Crystal & System & Functional & Remark & Result \\
\hline
reaction Ti(N(CH3)2)3(Cp)* → Ti(N(CH3)2)3* + (Cp)* on Si-terminated C54-TiSi2(111) & - & harmonic transition-state theory on RPBE//rev-vdW-DF2 & the surface itself rearranges; a much lower path may exist; DFT didn't follow the whole path & log₁₀(k_−1/s⁻¹), reverse step, per site with θ = 1 for each reacting adsorbate, T = 300 °C 2.9 \\
the reaction Si3H8* → SiH3SiH2* + SiH3* on Si-terminated Mo5Si3(110) & - & harmonic transition-state theory on optB88-vdW//rev-vdW-DF2 & the same calculation in rev-vdW-DF2 missed its lab check on barriers; it probably has a faster way to split; only an estimate, as no saddle converged; a reactant or product has no intact minimum & log₁₀(k_−1/s⁻¹), reverse step, per site with θ = 1 for each reacting adsorbate, T = 300 °C -6.4 \\
surface step Al(Me-amd)I2* → AlI$_2$* + Me-amd* on the Al/Sc-terminated Al$_3$Sc(111) surface & Me-amd: N,N'-dimethylacetamidinate & harmonic transition-state theory on optB88-vdW//rev-vdW-DF2 & the same calculation in rev-vdW-DF2 missed its lab check on barriers; DFT didn't follow the whole path & log₁₀(k_−1/s⁻¹), reverse step, per site with θ = 1 for each reacting adsorbate, T = 300 °C 6.0; reactive sticking coefficient at 300 °C (log10) 0.0 \\
CH$_3$CHCH$_2$* → CH$_2$CHCH$_2$* + H* on Si-precovered Co/Si-terminated CoSi(100) (15.4 Si/nm²) & supercell area of 1.17 nm² & harmonic transition-state theory on rev-vdW-DF2 & this method missed its lab check on clean surfaces' barriers; the surface itself rearranges; the layer rearranges into a higher form than its reference, and a lower one may exist; the barrier may be too high, as the path starts above the reactants' lowest state & log₁₀(k_−1/s⁻¹), reverse step, per site with θ = 1 for each reacting adsorbate, T = 300 °C -1.0 \\
CCN(a) → C2(a) + N(a) on CoAl(110)-Al/Co & - & harmonic transition-state theory on optB88-vdW//rev-vdW-DF2 & the same calculation in rev-vdW-DF2 missed its lab check on barriers; the program warned about an electronic state & log₁₀(k_−1/s⁻¹), reverse step, per site with θ = 1 for each reacting adsorbate, T = 300 °C -2.8 \\
bond scission of adsorbed Zn(C$_2$H$_5$)$_2$F that gives Zn(C$_2$H$_5$)$_2$* and F* on iridium (111) & - & harmonic transition-state theory on r²SCAN+rVV10//rev-vdW-DF2 & the same calculation in rev-vdW-DF2 missed its lab check on barriers; only an estimate, as no saddle converged; a reactant or product has no intact minimum & log₁₀(k_−1/s⁻¹), reverse step, per site with θ = 1 for each reacting adsorbate, T = 300 °C 5.7 \\
bond scission in SiH$_3$F* yielding SiH$_2$F* + H* on hexagonal MoSi$_2$(10$\bar{1}$1) terminated by Si atoms & - & harmonic transition-state theory on rev-vdW-DF2 & this method missed its lab check on barriers; the surface itself rearranges; a pose with a barely broken bond is lower; the saddle is mainly another motion than the bond's breaking & log₁₀(k_−1/s⁻¹), reverse step, per site with θ = 1 for each reacting adsorbate, T = 300 °C 3.5 \\
the reaction Ru(cyclo[CH2CHCHCHCHCH])(CO)3* → Ru(CO)3* + cyclo[CH2CHCHCHCHCH]* on Ru(10-11) & - & harmonic transition-state theory on optB88-vdW//rev-vdW-DF2 & the same calculation in rev-vdW-DF2 missed its lab check on barriers; a ligand is bound by another atom than usual; the barrier may be too low, as DFT didn't follow the whole path & log₁₀(k_−1/s⁻¹), reverse step, per site with θ = 1 for each reacting adsorbate, T = 300 °C 7.4 \\